First-principles data

Calculations on a sheet of ZnAlGaP$_{2}$I$_{2}$ with LAK (remark: doubtful) yield an ionization energy of 5.50 eV. With PBE, we obtain for TiTaAl$_{4}$ [#74] a density of states within about 0.4 eV of the Fermi level of 0.480 states/eV per atom. Calculations on the MgCdTe$_{2}$(11$\bar{2}$0) surface [#160] (9.2 Å slab) with HSE06@PBE yield a computed smallest direct gap of 2.598 eV. Calculations on tellurium-site arsenic in HfZrSe$_{3}$Te [#156] (substitution level 1/4) with rev-vdW-DF2 yield a density of states within about 0.4 eV of the Fermi level of 0.247 states/eV per atom. With vdW-DF, we obtain for TaWN$_{2}$ [#44] a density of states within about 0.2 eV of the Fermi level of 0.357 states/eV per atom and a mean Fermi velocity of 5.269 10⁵ m/s. With r2SCAN, we obtain for the Fe$_{3}$Ge(111) surface [#221] (6.3 Å slab) (remark: doubtful) a density of states within about 0.2 eV of the Fermi level of 1.029 states/eV per atom and a spin polarisation near the Fermi level of -42.25 %. Calculations on Pd substituting for Au (2-fold site) in Au2P3 [C2/m] (1 in 12) with r2SCAN yield a substitution energy of 0.09 eV. Calculations on a neutral vacant hydrogen site (next to 6 H, 3 Hf and 1 Zr) in HfZrH$_{4}$ [#74] (24-atom cell, chemical potentials of the pure elements) with LDA (remark: doubtful: it includes the strain energy of another functional's geometry) yield a formation energy of 1.28 eV. With r2SCAN, we obtain for the TaNbN$_{2}$(100) surface [#44] (4.4 Å slab) a density of states within about 0.2 eV of the Fermi level of 0.748 states/eV per atom. With LAK, we obtain for the rhodium(III) sulfide(0001) surface [#167] (10.6 Å slab) (remark: doubtful: it includes the strain energy of another functional's geometry) a surface energy of 0.96 J/m2. With r2SCAN, we obtain for Ta$_{5}$NbO$_{15}$ [#1] a volume of 12.8 Å³/atom. With PBE, we obtain for the (100) surface of ZnSnO3 [C2/m] (19.0 Å film) an ionization energy of 6.09 eV. Calculations on phosphorus-site carbon in pyrite-type silicon diphosphide (substitution level 1/16) with PBE (remark: doubtful: it includes the strain energy of another functional's geometry) yield a substitution energy of 1.94 eV. Calculations on B2 FeCo [Pm-3m] with WC (remark: doubtful: it includes the strain energy of another functional's geometry) yield an energy of mixing from Fe and Co in the Im-3m structure of -98.86 meV/atom. With PBE+D3(BJ), we obtain for NbWSe$_{2}$Te$_{2}$ [#156] (remark: doubtful) a density of states within about 0.4 eV of the Fermi level of 0.461 states/eV per atom. With PBEsol, we obtain for the RuNiGe$_{2}$(100) surface [#4] (14.3 Å slab) a density of states within about 0.2 eV of the Fermi level of 0.469 states/eV per atom.